According to GGA-PBE, Mo3Si2 in P4/mbm (without spin polarization) has a shear elastic modulus of 89 GPa and an elastic modulus (E) of 236 GPa.
According to r²SCAN, KFeP in P4/nmm (without spin polarization) has a shear elastic modulus of 12 GPa and an elastic modulus (E) of 31 GPa.
According to GGA-PBE, beryllium tungstate in I41/amd has a shear elastic modulus of 141.6 GPa and an elastic modulus (E) of 359 GPa.
At the GGA-PBE level, Zr3Si2O4 in I4/mmm shows a shear elastic modulus of 80.9 GPa and an elastic modulus (E) of 209 GPa.